formula  space group  case  method  remark  result
clean (101) facet of anatase-phase TiO2  -  ordered monolayer of the alcohol C12H26O (R-OH → RO* + H*, R = dodecyl, H* on a surface anion), 5.17 molecules per nm², 2 per cell  rev-vdW-DF2  protons moved, so the layer isn't quite the equation's product  tail gauche bond count 0 per cell; average number of bonds anchoring the adsorbate to the surface 1 per molecule; average O(molecule)–Ti(surface) bond distance 2.07 Å
an adlayer of CH3 on Si-terminated ZrSi2(021) (axes c < a < b)  -  0.92 nm² cell  rev-vdW-DF2  -  Φ at 5.5 adsorbates per nm² 3.71 eV; mean net charge per adsorbate from Bader analysis, coverage 5.5 per nm² -0.67 e; Φ at 6.6 adsorbates per nm² 3.65 eV; mean net charge per adsorbate from Bader analysis, coverage 6.6 per nm² -0.67 e; Φ at 7.6 adsorbates per nm² 3.65 eV; mean net charge per adsorbate from Bader analysis, coverage 7.6 per nm² -0.67 e
the gas-phase ion-pair formation e⁻ + ZrF4(OMe2) → ZrF4⁻ + Me2O⁺ + e⁻  -  -  PBE0-D3(BJ)//ωB97X-D3(BJ)  not checked against measurements  thermochemical threshold at 0 K 9.81 eV
N/Ti-terminated TiN(100) with adsorbed CH3I  -  -  detailed balance with unit sticking on optB88-vdW//rev-vdW-DF2  the same calculation in rev-vdW-DF2 missed its lab check on binding energies  base-10 logarithm of the desorption rate constant in s⁻¹ at 200 °C 9.1; base-10 logarithm of the desorption rate constant in s⁻¹ at 300 °C 10.1; base-10 logarithm of the desorption rate constant in s⁻¹ at 400 °C 10.7
amorphous In-Zn-O with In:Zn = 1:5  -  In atom (neighbours O at 2.09, 2.13, 2.16, 2.18 and 2.21 Å; nearest metal Zn at 2.97 Å; 4.91 Å from the defect) at an O vacancy (charge +1; the missing O was bonded to 1 In and 4 Zn; nearest metals Zn at 2.0 Å, Zn at 2.0 Å, Zn at 2.0 Å, In at 2.5 Å and Zn at 2.7 Å)  DFT-r2SCAN  a learned potential made the glass; it may ionize in a larger cell; this form is never the stable one in HSE06  l = 0 component of the spin population in the atom's PAW augmentation sphere 0.002 electrons; l = 1 projected spin population in the atom's PAW augmentation sphere 0.000 electrons; n_d↑ − n_d↓ in the atom's PAW sphere 0.000 electrons
bare Cu(111)  -  reaction [C4H9O3P]H* + Ru(EtCp)2 → [C4H9O3P]Ru(EtCp)* + EtCpH (Ru(EtCp)2 = bis(ethylcyclopentadienyl)ruthenium) at a full inhibitor layer of butylphosphonic acid (bound by BuPO3H2 → PC4H10O3* + ½ H2; 5.4 per nm²), less one molecule per cell,, 1.48 nm² cell  r2SCAN+rVV10  not checked against measurements; the reference layer relaxed to a lower form  adsorbed-product state energy with respect to the isolated reactants 1.78 eV; overall energy change of reaction from isolated reactants to isolated products 2.82 eV
gas-phase dissociation YCl2(NEtMe) → YCl2 + NEtMe  -  -  B2GP-PLYP-D3(BJ)//ωB97X-D3(BJ)  not checked against measurements  bond dissociation energy D_0 3.79 eV
polar orthorhombic zirconium oxide  -  C replacing Zr  DD-RSH-CAM  the carriers may be the host's own; a charge may not be stable; a further charge may be stable  highest thermodynamically stable charge state 4 e
bond cleavage in CH2CHC* yielding CHCHC* + H* on ε-TaN(10-11) terminated by N atoms  -  -  r2SCAN+rVV10//rev-vdW-DF2  not checked against measurements  ΔE_r (each adsorbed species calculated separately) -0.23 eV
Ga2O3  C2/m  β-gallia-type structure, axes b < c < a, β = 104°, in tension along [100], other stresses relaxed  DFT-PBEsol  the same calculation in r2SCAN missed its lab check  ideal tensile strength σ_ideal at the first Cauchy stress maximum 11.4 GPa
amorphous In-Zn-O with In:Zn = 1:1  -  O atom (bonded to 1 In and 3 Zn at 1.95 to 2.11 Å), defect-free, quenched sample 3  LAK on r2SCAN geometries  such values missed their lab check; a learned potential made the glass  ¹⁷O NMR quadrupolar coupling parameter C_Q 2.74 MHz
one Rh atom on free-standing single-layer 1H-MoS2 with 2 S vacancies at nearest separation across the two faces, at +6% (tensile) biaxial strain  -  -  RPBE on r2SCAN+rVV10 geometries  the same calculation in r2SCAN+rVV10 missed its lab check  adsorption energy at the most stable site, relative to the isolated atom (positive = bound) 5.14 eV; energy at the top of the pass-through barrier, relative to the atom far from the sheet -4.68 eV; energy at the global minimum site vs. adatom on the pristine sheet -2.37 eV; energy at the top of the pass-through path measured from the adatom state on the pristine monolayer -1.91 eV
2×1-reconstructed (100) face of silicon with one hydrogen atom chemisorbed on every dimer atom  -  band of the symmetric C-H stretch of CH2 bonded to two C (mixed with the symmetric C-H stretch of CH2 bonded to C and Si; one mode per cell) at the reacting site after the step Si-H* + Si(nPr)Cl3 → Si-Si(nPr)Cl2* + HCl, 1.2 nm² cell  rev-vdW-DF2  the product may have lower forms  wave number (harmonic) 2905 cm^-1
slab model of the monoclinic HfO2 (110) surface (P21/c, free-standing, 8 cation layers)  -  at -1.5% biaxial strain, bare  HSE06 on r2SCAN+rVV10 geometries  not checked against measurements  surface energy σ (mean of both faces, relative to the equally strained crystal) 1.57 J m-2; energy above the unstrained bulk P21/c phase 474.9 meV per cation; excess energy of the equally strained parent bulk over the zero-strain bulk monoclinic polymorph (P21/c) 25.3 meV per cation; absolute electrostatic potential energy difference between the vacuum regions on either side of the slab 0.00 eV
bare Co(0001)  -  N atom (bonded to 2 C and Si, and to Co of the surface; one of 2 alike) of intact adsorbed SiMe2(NMe2)2, coverage 1.19 per nm²  PBEsol ΔSCF on r2SCAN+rVV10 geometries  not checked against measurements; the hole is probably overscreened in this small cell  vacuum-referenced N 1s binding-energy shift (work function of the adsorbate-free surface added) vs. gas-phase SiMe2(NMe2)2 (N bonded to 2 C and Si) 0.87 eV
SiO2(101) (α-cristobalite, single SiOH: 4.9 nm⁻²)  -  Si atom (in Cl4H2NSi2; bonded to 3 Cl and Si) of the adsorbed product of the step O-Si(SiCl3)Cl2* + NH3 → O-Si(SiCl3)Cl(NH2)* + HCl (earlier: Si2Cl6 binds at O-H and loses Cl as HCl; SiCl3 = trichlorosilyl), coverage 0.61 per nm²  HSE06 ΔSCF on r2SCAN+rVV10 geometries  its lab check passed, but had no case like this; the product may have lower forms  silicon 2p3/2 ionisation energy referred to the adsorbate-free surface's vacuum level after calibration against a single measured line 108.89 eV; Si 2p3/2 relative binding energy (substrate line set to zero) 0.20 eV
borosilicate glass with four B for every 15 Si, containing one interstitial Co atom  -  Fermi level at mid-gap  DD-PBE0 on r2SCAN geometries  not checked against measurements; the glass is a bond-switching model  thermodynamically stable charge state 1 e
pseudomorphic titanium on rhodium (110)  -  -  r2SCAN+rVV10  this method missed its lab check on wetting; the slab's magnetism may be an artefact  layer 1 addition energy per atom, relative to the equilibrium bulk metal (negative: wets) -1.59 eV; ΔE per atom for adding monolayer 2 from unstrained bulk metal 0.46 eV; ΔE per atom for adding monolayer 3 from unstrained bulk metal 0.00 eV; excess surface energy of the monolayer-covered substrate over the bare substrate, bulk-metal reference -2.51 J m-2; E_b(1 ML) = (E_slab + N E_atom − E_ML/slab)/N 6.46 eV; ΔE_bury per atom (first ML beneath one substrate layer) -0.48 eV
orthorhombic Ca2 Cu1  Pnma, orthorhombic  r2SCAN structure, axes b < a < c  r2SCAN + Boltzmann transport with a constant mean free path  this method missed its lab check; without dispersion, so weakly bound layers or chains may lie too far apart; the bands' parts of the mean Hall coefficient nearly cancel, so unequal scattering could change even its sign  normal Hall coefficient at 295 K (low field along a, negative for n-type conduction) -0.904 ×10⁻¹⁰ m³/C; weak-field ordinary Hall coefficient at 295 K with the magnetic field along the b axis 2.73 ×10⁻¹⁰ m³/C; low-field ordinary Hall coeff. (295 K, B ∥ c, n-type negative) 1.09 ×10⁻¹⁰ m³/C; orientation-averaged normal Hall coefficient at 295 K (low field, negative for n-type conduction) 0.972 ×10⁻¹⁰ m³/C
melt-quenched amorphous InGaZnO4 (quench rate 3 K/ps)  -  Zn atom (bonded to 4 O; 3.72 Å from the defect) at an O vacancy (charge 0; the missing O was bonded to 2 Ga and 2 Zn; nearest metals Ga at 1.5 Å, Zn at 1.8 Å, Zn at 1.9 Å, Ga at 2.4 Å and Zn at 3.5 Å)  DFT-r2SCAN  such values missed their lab check; a learned potential made the glass  zinc-67 quadrupolar coupling C_Q 14.7 MHz; asymmetry parameter η of the electric field gradient tensor 0.82
amorphous In-Zn-O with In:Zn = 1:3  -  O atom (bonded to 2 In and 2 Zn; 2.11 Å from the defect) at an O vacancy holding two H (charge +2; as one H on metal and a hydroxyl; the missing O was bonded to 3 In and 1 Zn; nearest metals Zn at 2.1 Å, In at 2.1 Å, In at 2.2 Å, In at 2.7 Å and Zn at 2.8 Å)  DFT-r2SCAN  not checked against measurements; a learned potential made the glass; without the cell's charged background, about 0.2 eV higher per unit of positive charge; with the core hole its sign may differ  initial-state O 1s core-level shift (CLS) from the mean O binding energy in the defect-free film -0.01 eV; change in the atom's initial-state O 1s binding energy on introducing the defect 0.10 eV
wurtzite GaN co-doped with Be (12.5% of cation sites) and Ti (12.5% of cation sites)  -  stress-free, one quasi-random Ga36Be6Ti6N48 cell, single domain  DFT-HSE06  not checked against measurements  C11 342 GPa; C12 134 GPa; C13 109 GPa; C33 331 GPa; C44 94 GPa
orthorhombic NiSi (nickel monosilicide)  Pnma, orthorhombic  unsupported nanowire of diameter 0.74 nm with its axis along [001], made, 20 atoms per repeat, as Ni10Si10  RPBE on rescaled r2SCAN geometries  this method missed its lab check on elements' work functions; partly reconstructed from the ideal cut  work function 4.50 eV
interstitial N inside the layer in free-standing monolayer WSi2N4  -  -  DFT-HSE06  the same atoms are lower as another defect; such sites, shapes and spins missed their lab check  μ_spin, net, at charge +1 0.0 μB; μ_spin, net, at charge 0 1 μB; μ_spin, net, at charge -1 0.0 μB; μ_spin, net, at charge -2 1 μB
TiO2 in the rutile structure with Al on 2 of the Ti sites and 1 O site left vacant in 16 formula units  -  lowest arrangement found, stress-free, space group Fmm2, the ideal rutile cell's axes a ≤ b, single domain at 0 K and fixed strain  DFT (LDA)  the same calculation in r2SCAN+rVV10 missed its lab check; functionals disagree over twofold along one direction; functionals disagree on whether it's polar; the cell is polar, so this may be a frozen ferroelectric's response; undoped rutile TiO2 comes out much too soft  Tr(ε_static)/3 200; ε_s along a 81.2; static relative permittivity along the b axis 81.2; static dielectric tensor component ε_cc 438
H-covered Ge(001)-2×1, with its top layer of Si  -  reaction H* + H* → H2(g) (recombinative desorption) with one atom from each of two neighbouring top atoms that aren't dimerised (SiH-H and SiH-H), 2.56 nm² cell  transition-state theory on rev-vdW-DF2//r2SCAN+rVV10  r2SCAN+rVV10 missed its lab check on barriers; a lower path may exist  base-10 logarithm of the barrier-crossing rate constant in s⁻¹ at 300 °C -6.6; base-10 logarithm of the barrier-crossing rate constant in s⁻¹ at 400 °C -3.3; base-10 logarithm of the barrier-crossing rate constant in s⁻¹ at 500 °C -0.8
OH-terminated a-WO3 (4.1 OH/nm²) as a model for tungsten native oxide  -  acetylacetone (enol) adsorbed, 1.46 nm² cell  transition-state theory on rev-vdW-DF2//r2SCAN+rVV10  not checked against measurements; one patch of a glass that a learned potential made  Arrhenius activation energy E_a,des for desorption of the intact molecule, T = 250 °C 0.78 eV; log10(k_des/s⁻¹) for molecular desorption at 150 °C 9.4; log10(k_des/s⁻¹) for molecular desorption at 250 °C 11.2; log10(k_des/s⁻¹) for molecular desorption at 350 °C 12.4
CsCl-type ruthenium monoaluminide  -  Co replacing Ru  DFT-r2SCAN  not checked against measurements  one third of the trace of the isotropic elastic dipole tensor, Tr(P)/3 (positive if the defect expands the lattice) -4.0 eV
Nb(CH3O)5 adsorbed on Si-terminated NbSi2(10-12)  -  -  rev-vdW-DF2  -  shortest Nb–Si bond length between adsorbate and surface 2.75 Å; shortest adsorbate-surface Nb-Nb bond length 3.09 Å; shortest O–Si bond length between adsorbate and surface 1.74 Å; shortest O–Nb bond length between adsorbate and surface 2.19 Å; longest Nb–O bond in the adsorbed species 2.42 Å; longest C–O bond in the adsorbed species 1.46 Å
Si3N4 with an amorphous structure  -  one Ne atom, at one cell's bottleneck, in a ring of 5 Si and 5 N atoms, centred 1.18 Å from the nearest atom of the undisturbed glass, closest contact Ne to N 2.20 Å  r2SCAN on r2SCAN+rVV10 geometries  not checked against measurements; a learned potential made the glass; bonds of the glass change  permeation activation energy E_P (maximum along the most favorable pathway through the glass, measured from the free gas) 4.52 eV; diffusion activation energy E_D (maximum along the most favourable pathway through the glass, measured from the most stable site) 4.12 eV
wurtzite AlN co-doped with Ca (33.3% of cation sites) and V (16.7% of cation sites)  -  stress-free, one quasi-random Al24Ca16V8N48 cell  DFT-r2SCAN  -  longitudinal acoustic velocity along c (open circuit) 7.56 km s⁻¹
the aqueous reaction H2O2 + Y(OH)2(OYCl2(H2O))(H2O) → YCl2(OOH)(H2O) + Y(OH)3(H2O)  -  undissociated molecules at 1 mol/L in pure water, no explicit solvent  DLPNO-CCSD(T)/CBS//B3LYP-D4 plus ωB97M-V/SMD solvation  checked against only a few measurements  free energy of reaction ΔG_r (T = 25 °C) 24.4 kJ/mol